DFT results

Q: What does DFT-LDA give for a two-dimensional crystal of InSe?
A: The E_vac − E_CBM is 4.81 eV.